1. Al4InAs3Sb2 (No. 8): r²SCAN formation energy per atom -0.43 eV per atom
2. PbNiTh (No. 216): SevenNet-l3i5 (machine-learned potential) formation energy per atom -0.47 eV per atom